{"formula": "interstitial H at the coincidence interface of NiAl(110) with bcc Ta(110)", "case": "one solute atom per 0.70 nm², matched at 2:3 surface cells, rotated by 0°, Ta strained by 0.1% and 0.1%", "xc": "r2SCAN", "remark": "not checked against measurements; an idealized interface, with no sites tried inside the Ta; the conductor would break within itself first", "free-surface segregation energy from an interstitial site in bulk NiAl (negative if bound) (solute on the Ta fracture surface) [eV]": -1.86}
{"formula": "interstitial F at the NiAl(110)/Ta-terminated WC-type TaN(0001) interface", "case": "one solute atom per 1.51 nm², matched at 13:20 surface cells, rotated by 16.1°, TaN strained by 1.5% and -0.6%", "xc": "r2SCAN", "remark": "not checked against measurements; an idealized interface, with no sites tried inside the TaN; the host has moments that may be an artifact; the conductor would break within itself first", "free-surface segregation energy from an interstitial site in bulk NiAl (negative if bound) (solute on the NiAl fracture surface) [eV]": -3.84}
{"formula": "interstitial N at the coincidence interface of NiAl(110) with Si-terminated 3C-SiC(111)", "case": "one solute atom per 1.16 nm², matched at 10:14 surface cells, rotated by 10.9°, SiC strained by 1.4% and -0.6%", "xc": "r2SCAN", "remark": "not checked against measurements; an idealized interface, with no sites tried inside the SiC", "free-surface segregation energy from an interstitial site in bulk NiAl (negative if bound) (solute on the NiAl fracture surface) [eV]": -1.77}